Simulation summary

Cs4CdSb2Cl12 [R-3m] by r²SCAN+rVV10 → net magnetic moment μ 0.00 μ_B/atom